Simulation summary

BaLa2Ga3Al2 (R-3m); r²SCAN+rVV10; density ρ 5.03 g/cm^3; E_coh per atom 4.01 eV per atom; DOS(E_F) 0.584 per eV per atom
TiW2B4 (Immm, No. 71); r2SCAN meta-GGA; density ρ 11.41 g/cm^3; ΔE vs. competing phases 8 meV per atom; E_coh per atom 7.17 eV per atom; DOS(E_F) 0.30 per eV per atom
Sc12Co2OsSnSi2 (Immm, No. 71); r2SCAN meta-GGA; density ρ 4.70 g/cm^3; ΔE vs. competing phases 28 meV per atom; E_coh per atom 4.85 eV per atom; DOS(E_F) 0.63 per eV per atom
BeSi3As2 (I-4m2, No. 119); r2SCAN meta-GGA; density ρ 3.47 g/cm^3; ΔE vs. competing phases 16 meV per atom; E_coh per atom 4.10 eV per atom
Li10Mg3Zn7N10 (C222); r2SCAN meta-GGA; density ρ 4.21 g/cm^3; ΔE vs. competing phases 1 meV per atom; E_coh per atom 3.14 eV per atom
MgZrCl6 (P-31c, No. 163); r²SCAN+rVV10; density ρ 2.68 g/cm^3; ΔE vs. competing phases -9 meV per atom; E_coh per atom 4.15 eV per atom
Ag3ReO6 (R-3); r2SCAN meta-GGA; density ρ 7.75 g/cm^3; ΔE vs. competing phases 172 meV per atom; E_coh per atom 4.06 eV per atom; DOS(E_F) 0.21 per eV per atom
HfTiSiN4 (P4122, No. 91); r2SCAN meta-GGA; density ρ 6.87 g/cm^3; ΔE vs. competing phases 218 meV per atom; E_coh per atom 6.38 eV per atom
η-Hf3N2 (R-3m, No. 166); r2SCAN meta-GGA; density ρ 13.50 g/cm^3; ΔE vs. competing phases -28 meV per atom; E_coh per atom 7.34 eV per atom; DOS(E_F) 0.25 per eV per atom
Sc3SeS2 (Immm, No. 71); r2SCAN meta-GGA; density ρ 4.14 g/cm^3; ΔE vs. competing phases 53 meV per atom; E_coh per atom 5.42 eV per atom; DOS(E_F) 0.53 per eV per atom
(N2O)(SO2F2)2 (P1); r²SCAN+rVV10; density ρ 2.24 g/cm^3; ΔE vs. competing phases 50 meV per atom; E_coh per atom 3.85 eV per atom
K3ScBr6 (R-3, No. 148); r²SCAN+rVV10; density ρ 3.08 g/cm^3; ΔE vs. competing phases 31 meV per atom; E_coh per atom 3.56 eV per atom
AgW13Te4Se22 (R3, No. 146); r²SCAN+rVV10; density ρ 8.54 g/cm^3; ΔE vs. competing phases 82 meV per atom; E_coh per atom 4.99 eV per atom; DOS(E_F) 0.22 per eV per atom
Sr5Bi2Te2 (Cmcm); r²SCAN+rVV10; density ρ 5.09 g/cm^3; ΔE vs. competing phases 88 meV per atom; E_coh per atom 3.66 eV per atom
Tl2SrTe2 (R-3m, No. 166); rev-vdW-DF2; density ρ 6.80 g/cm^3; ΔE vs. competing phases 26 meV per atom
Sc2TeSe2 (Fdd2); r²SCAN+rVV10; density ρ 4.85 g/cm^3; ΔE vs. competing phases 17 meV per atom; E_coh per atom 5.05 eV per atom
Mg2SnSe4 (P2/m, No. 10); r²SCAN+rVV10; density ρ 4.95 g/cm^3; ΔE vs. competing phases 23 meV per atom; E_coh per atom 3.55 eV per atom
La4IrCu2Si3HCl (R3m, No. 160); r2SCAN meta-GGA; density ρ 6.54 g/cm^3; E_coh per atom 5.00 eV per atom; DOS(E_F) 0.42 per eV per atom
Mg15Pt16 (P4/mmm, No. 123), spin-unpolarized; r2SCAN meta-GGA; density ρ 11.87 g/cm^3; E_coh per atom 4.61 eV per atom; DOS(E_F) 0.236 per eV per atom
KIn5Sb5 (R-3m); r²SCAN+rVV10; density ρ 4.99 g/cm^3; ΔE vs. competing phases 54 meV per atom; E_coh per atom 2.79 eV per atom; DOS(E_F) 0.14 per eV per atom
MgZnS2 (Pna21, No. 33); r2SCAN meta-GGA; density ρ 3.02 g/cm^3; ΔE vs. competing phases 23 meV per atom; E_coh per atom 3.58 eV per atom
V4Re2Si4O25 (P-1, No. 2); r²SCAN+rVV10; density ρ 3.48 g/cm^3; ΔE vs. competing phases 56 meV per atom; E_coh per atom 6.02 eV per atom
Lu2SeS2 (P3121); r²SCAN+rVV10; density ρ 6.69 g/cm^3; ΔE vs. competing phases 30 meV per atom; E_coh per atom 5.83 eV per atom
Ba5PtAuAl18 (P-1, No. 2); r2SCAN meta-GGA; density ρ 4.48 g/cm^3; ΔE vs. competing phases 16 meV per atom; E_coh per atom 3.76 eV per atom; DOS(E_F) 0.35 per eV per atom
Nd6Mg3GeSe14 (P3); r2SCAN meta-GGA; density ρ 5.71 g/cm^3; ΔE vs. competing phases 20 meV per atom
Mg4CdS5 (I-4); r²SCAN+rVV10; density ρ 2.68 g/cm^3; ΔE vs. competing phases 44 meV per atom; E_coh per atom 3.86 eV per atom
K2Pt2V2OS7 (Pmn21, No. 31); r²SCAN+rVV10; density ρ 3.97 g/cm^3; ΔE vs. competing phases 93 meV per atom; E_coh per atom 4.54 eV per atom
CsSc2Zr2N5 (P63/mmc, No. 194); r2SCAN meta-GGA; density ρ 5.68 g/cm^3; ΔE vs. competing phases 26 meV per atom; E_coh per atom 6.12 eV per atom
PmCrO3 (Pnma, No. 62); r2SCAN meta-GGA; density ρ 7.15 g/cm^3; ΔE vs. competing phases -105 meV per atom
Cs3Al12O5N9 (P-42m); r²SCAN+rVV10; density ρ 3.01 g/cm^3; ΔE vs. competing phases 137 meV per atom; E_coh per atom 5.49 eV per atom; DOS(E_F) 0.12 per eV per atom
Ba4Zr2Nb10O17F2 (I4/mmm, No. 139); r2SCAN meta-GGA; density ρ 6.57 g/cm^3; E_coh per atom 6.61 eV per atom; DOS(E_F) 0.258 per eV per atom
manganese(II) oxide (P63/mmc, No. 194); r2SCAN meta-GGA; density ρ 4.76 g/cm^3; ΔE vs. competing phases 31 meV per atom; E_coh per atom 4.91 eV per atom [measured: MnO (manganosite, Fm-3m): density = 5.36 g/cm³; MnO (rock-salt, Fm-3m): cohesive energy = 4.75 eV per atom]